Re(0001) with 1.0 Cl per nm² on its terrace, etch step *ReCl2 + *Cl → ReCl3(g) (the Re is an adatom, and takes Cl from the terrace), 1.05 nm² cell by r2SCAN+rVV10 -> Bader charge of the reacting Cl atom at the transition state -0.52 e
amorphous HfO$_2$ with 6.7×10¹⁴ OH/cm², reaction O-[C4H12NSi]* + MoCl5 → O-MoCl4* + [C4H12NSi]Cl at a full inhibitor layer of bis(dimethylamino)dimethylsilane (bound by SiMe2(NMe2)2 + H* → SiC4H12N* + C2H7N; 1.7 per nm²), less one molecule per cell,, 1.19 nm² cell by r2SCAN+rVV10 (remark: one patch of a glass that a learned potential made) -> Bader charge of the reacting Cl atom at the transition state -0.65 e
(111) surface of iridium carrying 5.9 Cl per nm² on the terrace, etch step *IrCl2 + *Cl → IrCl3(g) (the Ir is an adatom, and takes Cl from the terrace), 1.02 nm² cell by r2SCAN+rVV10 -> Bader charge of the reacting Cl atom at the transition state -0.35 e
Rh(111) with 6.0 Cl per nm² on its terrace, etch step *RhCl2 + *Cl → RhCl3(g) (the Rh is an adatom, and takes Cl from the terrace), 0.99 nm² cell by r2SCAN+rVV10 (remark: its electronic state is in doubt; r2SCAN+rVV10's magnetism here may be an artefact) -> Bader charge of the reacting Cl atom at the transition state -0.43 e
(110) surface of molybdenum carrying 0.9 Cl per nm² on the terrace, etch step *MoO2Cl + *Cl → MoO2Cl2(g) (the Mo is an adatom, and takes Cl from the terrace), 1.12 nm² cell by r2SCAN+rVV10 -> Bader charge of the reacting Cl atom at the transition state -0.65 e
(110) surface of tungsten carrying 3.5 Cl per nm² on the terrace, etch step *WO2Cl + *Cl → WO2Cl2(g) (the W is an adatom, and takes Cl from the terrace), 1.13 nm² cell by r2SCAN+rVV10 -> Bader charge of the reacting Cl atom at the transition state -0.61 e
bare copper (100) facet, etch step HCl(g) → Cl (on 4 Cu) + H (on 2 Cu) (HCl breaking its H-Cl bond), 1.01 nm² cell by r2SCAN+rVV10 -> Bader charge of the reacting Cl atom at the transition state -0.41 e, Bader charge of the reacting H atom at the transition state 0.20 e
Cl- and NH-capped β-Si$_3$N$_4$(0001) (6.0 and 6.0 sites/nm², respectively), reaction Mo(CO)6 → Mo(CO)5* + CO, 1.50 nm² cell by r2SCAN+rVV10 -> Bader charge of the reacting Cl atom at the transition state -0.80 e, Bader charge of the reacting Mo atom at the transition state 1.39 e, Bader charge of the reacting C atom at the transition state 1.16 e
Nb(110) with 0.8 Cl per nm² on its terrace, etch step *NbCl2 + *Cl → NbCl3(g) (the Nb is an adatom, and takes Cl from the terrace), 1.23 nm² cell by r2SCAN+rVV10 (remark: the saddle may be that of another motion) -> Bader charge of the reacting Cl atom at the transition state -0.74 e
(0001) surface of ruthenium carrying 4.0 Cl per nm² on the terrace, etch step *RuO3 + *Cl → RuO3Cl(g) (the Ru is an adatom, and takes Cl from the terrace), 1.01 nm² cell by r2SCAN+rVV10 (remark: a structure isn't fully relaxed) -> Bader charge of the reacting Cl atom at the transition state -0.47 e